Calculated properties

1. amorphous oxide of Ga and Zn in the atomic ratio 1:1, O atom (neighbours Ga at 1.80 Å (which has 4 O), Zn at 1.98 Å (4 O), Ga at 2.02 Å (5 O)), sample 6, generated by quenching, no defect introduced, smeared by 1 eV, energy axis anchored to the peak position measured for ZnO: r²SCAN with a full core hole (remark: such values missed their lab check; a learned potential made the glass) onset of the O K-edge absorption (where the cross-section reaches 0.25 Mb) 531.89 eV, centroid of the O K-edge absorption (over 528 to 548 eV) 538.58 eV, peak energy of the O K-edge absorption (1st of 3 peaks) 535.2 eV, peak energy of the O K-edge absorption (2nd of 3 peaks) 538.0 eV, peak energy of the O K-edge absorption (3rd of 3 peaks) 541.2 eV
2. low-density a-InGaZnO4 model with ρ = 4.75 g·cm⁻³, O atom (neighbours Ga at 1.82 Å (which has 4 O), In at 2.11 Å (5 O), In at 2.11 Å (5 O)), sample 5, generated by quenching, no defect introduced, smeared by 1 eV, energy axis anchored to the peak position measured for ZnO: LAK with a full core hole on r²SCAN geometries (remark: such values missed their lab check; a learned potential made the glass) onset of the O K-edge absorption (where the cross-section reaches 0.25 Mb) 531.89 eV, centroid of the O K-edge absorption (over 528 to 548 eV) 538.44 eV, peak energy of the O K-edge absorption (1st of 4 peaks) 533.5 eV, peak energy of the O K-edge absorption (2nd of 4 peaks) 538.5 eV, peak energy of the O K-edge absorption (3rd of 4 peaks) 541.3 eV, peak energy of the O K-edge absorption (4th of 4 peaks) 546.4 eV
3. amorphous InGaZnO_x (In/Ga/Zn molar ratio 3/2/1), O atom (neighbours Ga at 2.00 Å (which has 6 O), Zn at 2.02 Å (4 O), In at 2.19 Å (5 O), In at 2.35 Å (5 O)), sample 2, generated by quenching, no defect introduced, smeared by 1 eV, energy axis anchored to the peak position measured for ZnO: r²SCAN with a full core hole (remark: such values missed their lab check; a learned potential made the glass) onset of the O K-edge absorption (where the cross-section reaches 0.25 Mb) 531.27 eV, centroid of the O K-edge absorption (over 528 to 548 eV) 538.28 eV, peak energy of the O K-edge absorption (1st of 3 peaks) 532.4 eV, peak energy of the O K-edge absorption (2nd of 3 peaks) 534.6 eV, peak energy of the O K-edge absorption (3rd of 3 peaks) 539.5 eV
4. amorphous oxide of Ga and Zn in the atomic ratio 2:1, O atom (of a hydroxyl; neighbours Ga at 1.87 Å (which has 5 O), Ga at 1.98 Å (5 O); H at 0.980 Å; 0.98 Å from the defect) at interstitial H (charge +1; as a hydroxyl; nearest metals Ga at 2.4 Å, Zn at 2.5 Å, Ga at 2.6 Å, Ga at 3.0 Å and Ga at 3.1 Å), broadening = 1 eV, energy calibrated to expt. ZnO peak: r²SCAN with a full core hole (remark: such values missed their lab check; a learned potential made the glass) onset of the O K-edge absorption (where the cross-section reaches 0.25 Mb) 534.00 eV, centroid of the O K-edge absorption (over 528 to 548 eV) 540.04 eV, peak energy of the O K-edge absorption (1st of 4 peaks) 535.3 eV, peak energy of the O K-edge absorption (2nd of 4 peaks) 536.7 eV, peak energy of the O K-edge absorption (3rd of 4 peaks) 540.2 eV, peak energy of the O K-edge absorption (4th of 4 peaks) 545.5 eV
5. amorphous oxide of In and Ga in the atomic ratio 2:1, O atom (neighbours Ga at 1.86 Å (which has 4 O), In at 2.11 Å (5 O), In at 2.11 Å (6 O); 2.78 Å from the defect) at an O vacancy (charge +2; the missing O was bonded to 3 In and 1 Ga; nearest metals In at 2.4 Å, Ga at 2.5 Å, In at 2.5 Å, In at 2.6 Å and Ga at 3.3 Å), broadening = 1 eV, energy calibrated to expt. ZnO peak: LAK with a full core hole on r²SCAN geometries (remark: such values missed their lab check; a learned potential made the glass; includes a lasting rearrangement of the glass) onset of the O K-edge absorption (where the cross-section reaches 0.25 Mb) 531.65 eV, centroid of the O K-edge absorption (over 528 to 548 eV) 538.44 eV, peak energy of the O K-edge absorption (1st of 4 peaks) 533.8 eV, peak energy of the O K-edge absorption (2nd of 4 peaks) 536.1 eV, peak energy of the O K-edge absorption (3rd of 4 peaks) 538.4 eV, peak energy of the O K-edge absorption (4th of 4 peaks) 542.1 eV
6. amorphous oxide of Ga and Zn in the atomic ratio 1:5, O atom (neighbours Ga at 1.93 Å (which has 4 O), Zn at 1.99 Å (4 O), Zn at 2.06 Å (5 O), Zn at 2.16 Å (4 O)), sample 6, generated by quenching, no defect introduced, smeared by 1 eV, energy axis anchored to the peak position measured for ZnO: LAK with a full core hole on r²SCAN geometries (remark: such values missed their lab check; a learned potential made the glass) onset of the O K-edge absorption (where the cross-section reaches 0.25 Mb) 532.34 eV, centroid of the O K-edge absorption (over 528 to 548 eV) 538.35 eV, peak energy of the O K-edge absorption (the only peak) 534.4 eV
7. amorphous In-Ga-Zn oxide (In:Ga:Zn = 2:3:1), O atom (neighbours Ga at 1.84 Å (which has 4 O), Ga at 2.06 Å (5 O), In at 2.08 Å (4 O)), defect-free, quenched sample 7, 1 eV broadening, energy scale calibrated to ZnO's measured peak: r²SCAN with half a core hole (remark: such values missed their lab check; a learned potential made the glass) onset of the O K-edge absorption (where the cross-section reaches 0.25 Mb) 531.83 eV, centroid of the O K-edge absorption (over 528 to 548 eV) 538.98 eV, peak energy of the O K-edge absorption (1st of 4 peaks) 534.2 eV, peak energy of the O K-edge absorption (2nd of 4 peaks) 537.0 eV, peak energy of the O K-edge absorption (3rd of 4 peaks) 543.9 eV, peak energy of the O K-edge absorption (4th of 4 peaks) 546.2 eV
8. amorphous oxide of In and Zn in the atomic ratio 2:1, O atom (neighbours Zn at 2.04 Å (which has 4 O), In at 2.14 Å (6 O), In at 2.15 Å (5 O), In at 2.17 Å (5 O)), sample 5, generated by quenching, no defect introduced, smeared by 1 eV, energy axis anchored to the peak position measured for ZnO: r²SCAN with half a core hole (remark: such values missed their lab check; a learned potential made the glass) onset of the O K-edge absorption (where the cross-section reaches 0.25 Mb) 531.53 eV, centroid of the O K-edge absorption (over 528 to 548 eV) 538.85 eV, peak energy of the O K-edge absorption (1st of 4 peaks) 533.3 eV, peak energy of the O K-edge absorption (2nd of 4 peaks) 535.1 eV, peak energy of the O K-edge absorption (3rd of 4 peaks) 540.5 eV, peak energy of the O K-edge absorption (4th of 4 peaks) 547.1 eV
9. amorphous Ga-Zn oxide (Ga:Zn = 5:1), O atom (neighbours Ga at 1.85 Å (which has 4 O), Ga at 1.87 Å (4 O), Ga at 2.03 Å (4 O); 2.97 Å from the defect) at an O vacancy (charge +2; the missing O was bonded to 3 Ga and 1 Zn; nearest metals Ga at 1.9 Å, Zn at 2.4 Å, Ga at 2.4 Å, Ga at 2.5 Å and Ga at 3.2 Å), 1 eV broadening, energy scale calibrated to ZnO's measured peak: r²SCAN with a full core hole (remark: such values missed their lab check; a learned potential made the glass) onset of the O K-edge absorption (where the cross-section reaches 0.25 Mb) 532.13 eV, centroid of the O K-edge absorption (over 528 to 548 eV) 539.03 eV, peak energy of the O K-edge absorption (1st of 5 peaks) 533.1 eV, peak energy of the O K-edge absorption (2nd of 5 peaks) 537.1 eV, peak energy of the O K-edge absorption (3rd of 5 peaks) 541.0 eV, peak energy of the O K-edge absorption (4th of 5 peaks) 542.9 eV
10. amorphous InGaZnO_x (In/Ga/Zn molar ratio 1/4/1), O atom (neighbours Zn at 1.91 Å (which has 4 O), In at 2.11 Å (5 O), In at 2.19 Å (6 O)), sample 4, generated by quenching, no defect introduced, smeared by 1 eV, energy axis anchored to the peak position measured for ZnO: LAK with a full core hole on r²SCAN geometries (remark: such values missed their lab check; a learned potential made the glass) onset of the O K-edge absorption (where the cross-section reaches 0.25 Mb) 531.30 eV, centroid of the O K-edge absorption (over 528 to 548 eV) 538.01 eV, peak energy of the O K-edge absorption (1st of 4 peaks) 533.1 eV, peak energy of the O K-edge absorption (2nd of 4 peaks) 536.6 eV, peak energy of the O K-edge absorption (3rd of 4 peaks) 539.6 eV, peak energy of the O K-edge absorption (4th of 4 peaks) 543.9 eV
11. amorphous InGaZnO_x (In/Ga/Zn molar ratio 1/3/2), mean spectrum of 8 random O atoms, sample 6, generated by quenching, no defect introduced, smeared by 1 eV, energy axis anchored to the peak position measured for ZnO: r²SCAN with a full core hole (remark: such values missed their lab check; a learned potential made the glass) onset of the O K-edge absorption (where the cross-section reaches 0.25 Mb) 532.41 eV, centroid of the O K-edge absorption (over 528 to 548 eV) 538.76 eV, peak energy of the O K-edge absorption (the only peak) 534.7 eV
12. amorphous oxide of In and Ga in the atomic ratio 1:5, O atom (neighbours Ga at 1.87 Å (which has 5 O), Ga at 1.96 Å (5 O), Ga at 1.99 Å (5 O)), sample 4, generated by quenching, no defect introduced, smeared by 1 eV, energy axis anchored to the peak position measured for ZnO: LAK with a full core hole on r²SCAN geometries (remark: such values missed their lab check; a learned potential made the glass) onset of the O K-edge absorption (where the cross-section reaches 0.25 Mb) 532.16 eV, centroid of the O K-edge absorption (over 528 to 548 eV) 538.98 eV, peak energy of the O K-edge absorption (1st of 3 peaks) 534.2 eV, peak energy of the O K-edge absorption (2nd of 3 peaks) 540.0 eV, peak energy of the O K-edge absorption (3rd of 3 peaks) 547.1 eV
13. amorphous InGaZnO_x (In/Ga/Zn molar ratio 1/3/6), hydroxyl's O at interstitial H (charge +1): r²SCAN with half a core hole (remark: such values missed their lab check; a learned potential made the glass; some sites aren't minima in HSE06; some sites include a lasting rearrangement of the glass) onset of the O K-edge absorption (where the cross-section reaches 0.25 Mb, with 1 eV broadening, calibrated to ZnO's measured peak, mean over the 3 sites where it's bonded to 1 In and 1 Zn) 533.17 eV, onset of the O K-edge absorption (where the cross-section reaches 0.25 Mb, with 1 eV broadening, calibrated to ZnO's measured peak, mean over the 6 sites where it's bonded to 1 In and 2 Zn) 533.37 eV, onset of the O K-edge absorption (where the cross-section reaches 0.25 Mb, with 1 eV broadening, calibrated to ZnO's measured peak, mean over the 8 sites where it's bonded to 3 Zn) 533.91 eV, centroid of the O K-edge absorption (over 528 to 548 eV, with 1 eV broadening, calibrated to ZnO's measured peak, mean over 31 sites) 540.23 eV, centroid of the O K-edge absorption (over 528 to 548 eV, with 1 eV broadening, calibrated to ZnO's measured peak, lowest of 31 sites) 539.72 eV, centroid of the O K-edge absorption (over 528 to 548 eV, with 1 eV broadening, calibrated to ZnO's measured peak, highest of 31 sites) 540.67 eV
14. amorphous oxide of In and Zn in the atomic ratio 1:2, O atom (neighbours Zn at 1.90 Å (which has 4 O), Zn at 2.01 Å (5 O), In at 2.10 Å (5 O)), sample 1, generated by quenching, no defect introduced, smeared by 1 eV, energy axis anchored to the peak position measured for ZnO: r²SCAN with a full core hole (remark: such values missed their lab check; a learned potential made the glass) onset of the O K-edge absorption (where the cross-section reaches 0.25 Mb) 531.37 eV, centroid of the O K-edge absorption (over 528 to 548 eV) 538.78 eV, peak energy of the O K-edge absorption (1st of 4 peaks) 533.3 eV, peak energy of the O K-edge absorption (2nd of 4 peaks) 537.7 eV, peak energy of the O K-edge absorption (3rd of 4 peaks) 540.1 eV, peak energy of the O K-edge absorption (4th of 4 peaks) 544.2 eV
15. amorphous Ga2O3, O atom (neighbours Ga at 1.87 Å (which has 4 O), Ga at 1.97 Å (5 O), Ga at 1.99 Å (5 O)), sample 1, generated by quenching, no defect introduced, smeared by 1 eV, energy axis anchored to the peak position measured for ZnO: LAK with a full core hole on r²SCAN geometries (remark: such values missed their lab check; a learned potential made the glass) onset of the O K-edge absorption (where the cross-section reaches 0.25 Mb) 532.43 eV, centroid of the O K-edge absorption (over 528 to 548 eV) 538.80 eV, peak energy of the O K-edge absorption (1st of 3 peaks) 534.9 eV, peak energy of the O K-edge absorption (2nd of 3 peaks) 539.2 eV, peak energy of the O K-edge absorption (3rd of 3 peaks) 541.6 eV
16. amorphous oxide of In and Zn in the atomic ratio 5:1, O atom (neighbours Zn at 1.93 Å (which has 5 O), In at 2.10 Å (5 O), In at 2.14 Å (6 O)), sample 3, generated by quenching, no defect introduced, smeared by 1 eV, energy axis anchored to the peak position measured for ZnO: r²SCAN with half a core hole (remark: such values missed their lab check; a learned potential made the glass) onset of the O K-edge absorption (where the cross-section reaches 0.25 Mb) 530.93 eV, centroid of the O K-edge absorption (over 528 to 548 eV) 538.74 eV, peak energy of the O K-edge absorption (1st of 2 peaks) 536.6 eV, peak energy of the O K-edge absorption (2nd of 2 peaks) 546.0 eV
17. amorphous oxide of In and Ga in the atomic ratio 1:2, O atom (neighbours Ga at 1.89 Å (which has 5 O), Ga at 1.91 Å (5 O), In at 2.20 Å (6 O)), sample 3, generated by quenching, no defect introduced, smeared by 1 eV, energy axis anchored to the peak position measured for ZnO: r²SCAN with a full core hole (remark: such values missed their lab check; a learned potential made the glass) onset of the O K-edge absorption (where the cross-section reaches 0.25 Mb) 532.30 eV, centroid of the O K-edge absorption (over 528 to 548 eV) 538.83 eV, peak energy of the O K-edge absorption (1st of 4 peaks) 533.9 eV, peak energy of the O K-edge absorption (2nd of 4 peaks) 537.2 eV, peak energy of the O K-edge absorption (3rd of 4 peaks) 539.7 eV, peak energy of the O K-edge absorption (4th of 4 peaks) 546.5 eV
18. amorphous InGaZnO_x (In/Ga/Zn molar ratio 1/2/1), O atom (neighbours Ga at 1.81 Å (which has 4 O), Zn at 1.87 Å (3 O), In at 2.08 Å (5 O); 2.71 Å from the defect) at an O vacancy (charge 0; the missing O was bonded to 1 In, 1 Ga and 1 Zn; nearest metals Ga at 1.7 Å, In at 1.8 Å, Zn at 1.9 Å, Ga at 3.7 Å and In at 4.0 Å), broadening = 1 eV, energy calibrated to expt. ZnO peak: r²SCAN with a full core hole (remark: such values missed their lab check; a learned potential made the glass) onset of the O K-edge absorption (where the cross-section reaches 0.25 Mb) 532.11 eV, centroid of the O K-edge absorption (over 528 to 548 eV) 538.87 eV, peak energy of the O K-edge absorption (1st of 4 peaks) 533.5 eV, peak energy of the O K-edge absorption (2nd of 4 peaks) 536.5 eV, peak energy of the O K-edge absorption (3rd of 4 peaks) 539.0 eV, peak energy of the O K-edge absorption (4th of 4 peaks) 544.0 eV
19. amorphous oxide of In and Ga in the atomic ratio 3:1, O atom (neighbours Ga at 1.86 Å (which has 4 O), In at 2.09 Å (5 O), In at 2.22 Å (5 O); 2.57 Å from the defect) at an O vacancy (charge 0; the missing O was bonded to 3 In and 1 Ga; nearest metals Ga at 1.6 Å, In at 2.0 Å, In at 2.3 Å, In at 2.7 Å and Ga at 3.4 Å), broadening = 1 eV, energy calibrated to expt. ZnO peak: r²SCAN with a full core hole (remark: such values missed their lab check; a learned potential made the glass; it may ionize in a larger cell) onset of the O K-edge absorption (where the cross-section reaches 0.25 Mb) 531.37 eV, centroid of the O K-edge absorption (over 528 to 548 eV) 537.96 eV, peak energy of the O K-edge absorption (1st of 3 peaks) 534.1 eV, peak energy of the O K-edge absorption (2nd of 3 peaks) 536.5 eV, peak energy of the O K-edge absorption (3rd of 3 peaks) 540.5 eV
20. amorphous oxide of In and Zn in the atomic ratio 1:5, O atom (neighbours Zn at 2.11 Å (which has 5 O), In at 2.15 Å (5 O), In at 2.19 Å (6 O), In at 2.25 Å (6 O)), 1 eV broadening applied, energies calibrated with the experimental ZnO peak, for defect-free quenched realization 1 after reorganising to a lower-energy structure: LAK with a full core hole on r²SCAN geometries (remark: such values missed their lab check; a learned potential made the glass) onset of the O K-edge absorption (where the cross-section reaches 0.25 Mb) 531.43 eV, centroid of the O K-edge absorption (over 528 to 548 eV) 538.13 eV, peak energy of the O K-edge absorption (1st of 3 peaks) 533.4 eV, peak energy of the O K-edge absorption (2nd of 3 peaks) 537.7 eV, peak energy of the O K-edge absorption (3rd of 3 peaks) 541.3 eV
21. amorphous InGaZnO_x (In/Ga/Zn molar ratio 1/1/2), O atom (neighbours Ga at 1.94 Å (which has 4 O), In at 2.10 Å (5 O), In at 2.16 Å (6 O); 1.68 Å from the defect) at an O vacancy (charge +2; the missing O was bonded to 4 In; nearest metals In at 2.3 Å, In at 2.4 Å, In at 2.4 Å, Zn at 2.8 Å and In at 3.3 Å), broadening = 1 eV, energy calibrated to expt. ZnO peak: r²SCAN with half a core hole (remark: such values missed their lab check; a learned potential made the glass; includes a lasting rearrangement of the glass) onset of the O K-edge absorption (where the cross-section reaches 0.25 Mb) 531.34 eV, centroid of the O K-edge absorption (over 528 to 548 eV) 538.70 eV, peak energy of the O K-edge absorption (1st of 3 peaks) 533.5 eV, peak energy of the O K-edge absorption (2nd of 3 peaks) 538.2 eV, peak energy of the O K-edge absorption (3rd of 3 peaks) 546.6 eV
22. amorphous oxide of Ga and Zn in the atomic ratio 1:2, O atom (neighbours Ga at 1.86 Å (which has 4 O), Ga at 1.91 Å (3 O), Zn at 1.99 Å (4 O); 2.02 Å from the defect) at an O vacancy (charge 0; the missing O was bonded to 1 Ga and 3 Zn; nearest metals Ga at 1.4 Å, Zn at 2.0 Å, Zn at 2.4 Å, Zn at 2.5 Å and Ga at 3.4 Å), broadening = 1 eV, energy calibrated to expt. ZnO peak: r²SCAN with a full core hole (remark: such values missed their lab check; a learned potential made the glass; includes a lasting rearrangement of the glass) onset of the O K-edge absorption (where the cross-section reaches 0.25 Mb) 532.51 eV, centroid of the O K-edge absorption (over 528 to 548 eV) 538.41 eV, peak energy of the O K-edge absorption (1st of 3 peaks) 534.8 eV, peak energy of the O K-edge absorption (2nd of 3 peaks) 536.7 eV, peak energy of the O K-edge absorption (3rd of 3 peaks) 545.7 eV
23. amorphous oxide of In and Zn in the atomic ratio 1:3, O atom (neighbours Zn at 1.91 Å (which has 3 O), In at 2.11 Å (6 O), Zn at 2.13 Å (4 O), Zn at 2.18 Å (4 O); 2.73 Å from the defect) at an O vacancy (charge +2; the missing O was bonded to 4 Zn; nearest metals Zn at 1.5 Å, Zn at 1.9 Å, Zn at 2.8 Å, Zn at 2.9 Å and Zn at 3.0 Å), broadening = 1 eV, energy calibrated to expt. ZnO peak: LAK with a full core hole on r²SCAN geometries (remark: such values missed their lab check; a learned potential made the glass; includes a lasting rearrangement of the glass) onset of the O K-edge absorption (where the cross-section reaches 0.25 Mb) 531.72 eV, centroid of the O K-edge absorption (over 528 to 548 eV) 538.08 eV, peak energy of the O K-edge absorption (1st of 2 peaks) 534.1 eV, peak energy of the O K-edge absorption (2nd of 2 peaks) 544.2 eV
24. amorphous InGaZnO_x (In/Ga/Zn molar ratio 2/1/1), O atom (neighbours Ga at 1.89 Å (which has 5 O), Zn at 2.10 Å (5 O), In at 2.16 Å (5 O), In at 2.37 Å (6 O)), sample 5, generated by quenching, no defect introduced, smeared by 1 eV, energy axis anchored to the peak position measured for ZnO: r²SCAN with half a core hole (remark: such values missed their lab check; a learned potential made the glass) onset of the O K-edge absorption (where the cross-section reaches 0.25 Mb) 531.63 eV, centroid of the O K-edge absorption (over 528 to 548 eV) 538.83 eV, peak energy of the O K-edge absorption (1st of 3 peaks) 533.7 eV, peak energy of the O K-edge absorption (2nd of 3 peaks) 536.8 eV, peak energy of the O K-edge absorption (3rd of 3 peaks) 540.3 eV
25. amorphous In-Ga-Zn oxide (In:Ga:Zn = 10:1:1), O atom (neighbours Ga at 1.81 Å (which has 4 O), Zn at 1.88 Å (4 O), In at 2.15 Å (5 O); 3.6 Å from the defect) at an O vacancy (charge 0; the missing O was bonded to 2 In and 1 Ga; nearest metals In at 1.7 Å, Ga at 1.8 Å, In at 2.6 Å, Zn at 3.7 Å and Ga at 3.8 Å), 1 eV broadening, energy scale calibrated to ZnO's measured peak: r²SCAN with half a core hole (remark: such values missed their lab check; a learned potential made the glass) onset of the O K-edge absorption (where the cross-section reaches 0.25 Mb) 532.28 eV, centroid of the O K-edge absorption (over 528 to 548 eV) 539.01 eV, peak energy of the O K-edge absorption (1st of 2 peaks) 534.7 eV, peak energy of the O K-edge absorption (2nd of 2 peaks) 538.4 eV